We ran PBEsol on Pb₃ZrTi₂O₉ [P4mm, #99] ((001) biaxial strain, ε = +3%) and found that its direction-averaged hole mass m_h (harmonic mean) is 0.555 mₑ, its E_strained − E_unstrained is 13.64 meV/atom and its direction-averaged in-plane stress σ_ip (positive for tension) is 5.897 GPa.

Experiment gives unstrained TiO2 (anatase, I41/amd) a hole mass of 0.8 m_e. When TiO2(B) [C2/m] (+2.4% biaxial strain in the (001) plane, other dimensions held) is calculated with PBEsol (remark: doubtful), the direction-averaged hole mass m_h (harmonic mean) is 3.900 mₑ.

When ScTaCl8 [P2] (+4.5% shear strain between [010] and [100]) is calculated with GLLB-SC (remark: doubtful), the direction-averaged hole mass m_h (harmonic mean) is 2.289 mₑ.

We ran PBE on berlinite (AlPO4) [P3121] (at 10 GPa) and found that its direction-averaged hole mass m_h (harmonic mean) is 3.843 mₑ.

We ran optB88-vdW on Pd3Nb2S8 [Pbam] and found that its direction-averaged hole mass m_h (harmonic mean) is 0.783 mₑ.

When NaAgO [I4/mmm, #139] is calculated with PBE+D4, the direction-averaged hole mass m_h (harmonic mean) is 2.865 mₑ.

We ran SCAN on CaBi2SnO6 [R-3] (+0.75% biaxial strain in the (0001) plane) (remark: doubtful) and found that its direction-averaged hole mass m_h (harmonic mean) is 3.734 mₑ.

When Hf₂ZrSiO₈ [I4̄m2, #119] ((001) biaxial strain, ε = -0.75%) is calculated with r2SCAN, the direction-averaged hole mass m_h (harmonic mean) is 2.636 mₑ, the E_strained − E_unstrained is 1.842 meV/atom and the direction-averaged in-plane stress σ_ip (positive for tension) is -2.922 GPa.

We ran PBEsol on CaPbZr₂O₆ [Pmm2, #25] (under 2.5 GPa pressure) (remark: doubtful) and found that its direction-averaged hole mass m_h (harmonic mean) is 2.342 mₑ.

We ran PBE on Na₃CaBiSe₄ [P4̄3m, #215] (remark: doubtful) and found that its direction-averaged hole mass m_h (harmonic mean) is 1.409 mₑ.

We ran PBEsol on ordered In₀.₈Ga₀.₂P [Imm2, #44] (uniaxially strained by -1.2% along [001]) and found that its direction-averaged hole mass m_h (harmonic mean) is 0.143 mₑ, its E_strained − E_unstrained is 0.696 meV/atom and its σ_uniaxial (tensile > 0) is -0.734 GPa.

When InSc₃O₆ [Pm, #6] is calculated with rev-vdW-DF2 (remark: doubtful), the direction-averaged hole mass m_h (harmonic mean) is 1.321 mₑ.

We ran r2SCAN on Ba2PbTi3O9 [P4/mmm] (at 5 GPa) (remark: doubtful) and found that its direction-averaged hole mass m_h (harmonic mean) is 1.499 mₑ.

When ordered WS₀.₂₅Se₁.₇₅ [P3m1, #156] is calculated with PBE+D3(BJ), the direction-averaged hole mass m_h (harmonic mean) is 0.963 mₑ.

When ordered Cd₀.₂₅Hg₀.₂₅Zn₀.₅S [P3m1, #156] (ε_biax = +3% in the (0001) plane, all other strains zero) is calculated with r2SCAN, the direction-averaged hole mass m_h (harmonic mean) is 0.462 mₑ, the E_strained − E_unstrained is 16.29 meV/atom and the direction-averaged in-plane stress σ_ip (positive for tension) is 3.793 GPa.

We ran PBE on Mg₂GeZnO₄ [P4mm, #99] and found that its direction-averaged hole mass m_h (harmonic mean) is 1.508 mₑ.